## Ti4Nb3 (I4/mmm, No. 139), (110) facet, 6.9 Å thick film
DFT-HSE06 results
mean density of states in a window of roughly ±0.2 eV centred on E_F: 1.187 states/eV per atom